At the DFT-LDA level, the (10-10) surface of Pt2PdSn6 [P-3m1] (15.7 Å film) shows a density of states N(E) averaged over approximately E_F ± 0.2 eV of 0.470 states/eV per atom. At the DFT-LDA level, the (110) surface of VCr [Imma] (7.0 Å film) shows a density of states N(E) averaged over approximately E_F ± 0.2 eV of 1.056 states/eV per atom. According to r2SCAN meta-GGA, the (11-20) surface of hexagonal AlAuHf [No. 194] (8.9 Å film) has a density of states N(E) averaged over approximately E_F ± 0.2 eV of 0.853 states/eV per atom. According to DFT-LDA, tetragonal InAg2Au [No. 139] has a density of states N(E) averaged over approximately E_F ± 0.2 eV of 0.305 states/eV per atom and an avg. Fermi velocity v_F of 11.14 10⁵ m/s. At the HSE06 hybrid DFT level, a (100)-oriented slab of Sc3SiN (about 9 Å thick (on the ordered crystal's own axes), with Ga for the outermost Sc) shows a density of states N(E) averaged over approximately E_F ± 0.2 eV of 0.397 states/eV per atom. According to DFT (PBEsol), the (001) surface of tetragonal Sn6Ni4Ca [No. 121] (9.4 Å film) has a density of states N(E) averaged over approximately E_F ± 0.2 eV of 0.520 states/eV per atom. According to OFR2, the (101) surface of tetragonal Zn2Rh3Mo [No. 123] (10.9 Å film) has a density of states N(E) averaged over approximately E_F ± 0.2 eV of 0.715 states/eV per atom. According to r2SCAN meta-GGA, the (0001) surface of rhombohedral CoFe6 [No. 166] (5.7 Å film) has a density of states N(E) averaged over approximately E_F ± 0.2 eV of 0.837 states/eV per atom, a spin polarization ratio near the Fermi energy of -53.36 % and a largest atomic spin magnetic moment of 3.069 μ_B. According to r2SCAN+SOC, the (101) surface of tetragonal AuPd5Mg4 [No. 123] (12.6 Å film) has a density of states N(E) averaged over approximately E_F ± 0.2 eV of 0.302 states/eV per atom. At the mBEEF level, the (100) surface of Ti2RuB2 [P4/mbm] (5.8 Å film) shows a density of states N(E) averaged over approximately E_F ± 0.2 eV of 0.688 states/eV per atom. According to DFT (PBEsol), TiRuCoAl [F-43m] (remark: doubtful) has a density of states N(E) averaged over approximately E_F ± 0.2 eV of 0.085 states/eV per atom. According to r2SCAN meta-GGA, a (010)-oriented slab of AgBa (about 10 Å thick, with Au for the outermost Ag) has a density of states N(E) averaged over approximately E_F ± 0.2 eV of 0.664 states/eV per atom.